First-principles data

CsTbW2O8 (C2/c, #15); r2SCAN (remark: 4f levels left out); theoretical band gap 3.94 eV
ZnBeSi2N4 (I-4, #82); optB86b-vdW; enthalpy of formation -1.10 eV atom⁻¹
ZrSI (Cmcm, #63); r2SCAN+rVV10; enthalpy of formation -1.53 eV atom⁻¹
CaHf(BO3)2 (R-3, #148); an optimally tuned hybrid (PBE-based, with a spin-orbit correction); min. direct gap minus Eg (optimally tuned hybrid DFT) 0.00 eV
Ti3O3N2 (Cmcm, #63); r2SCAN+rVV10; mean atomic volume 11.3 Å³/atom
SnGe3Te4 (R3m), (10-11) surface; r2SCAN+rVV10; γ_surf 0.35 J/m^2
Tb2Pt9Ge3(11-1) surface (C2/c, #15); r2SCAN; γ_surf 1.54 J/m^2
Ba4InI3 (P2/c, #13); r2SCAN+rVV10; enthalpy of formation -1.35 eV atom⁻¹
Ba2YNiPO3 (P4/nmm, #129); r2SCAN; enthalpy of formation -2.50 eV atom⁻¹
ZrCoGa2(110) surface (I4mm, #107); r2SCAN; E_ads(H) from r2SCAN -0.80 eV; E_ads(N) from r2SCAN -0.78 eV; r2SCAN-calculated ΔΔE_ads(H − N) -0.02 eV
Al2WO6 (P-31m, #162); HSE06; theoretical band gap 3.89 eV
SiS2 (P21/c); r2SCAN+rVV10; enthalpy of formation -0.75 eV atom⁻¹ [experiment: SiS2 (Ibam): formation enthalpy = -250.6 kJ/mol (298 K)]
Ti12Sn3O28(CO4) (C2, #5), (11-1) surface plane; r2SCAN; γ_surf 0.88 J/m^2
Dy2Ni3Si5(121) surface (Ibam, #72), no spin; r2SCAN; work function φ 3.27 eV
BiIn2S4 (P4/nnc, #126); HSE06; theoretical band gap 2.71 eV
Ruddlesden–Popper KLaTiO4, gap: HSE06; the Bethe-Salpeter equation (on r2SCAN's bands, from HSE06's gap); first bright exciton energy (based on the HSE06 gap) 3.82 eV